{"formula": "CaTa2O4", "sg": "Pbcm", "xc": "hybrid DFT (HSE06)", "ΔEf [eV atom⁻¹]": -2.8}
{"formula": "Ag4 Ca1 Mg1", "sg": "#216", "xc": "DFT (r2SCAN)", "ΔEf [eV atom⁻¹]": -0.2}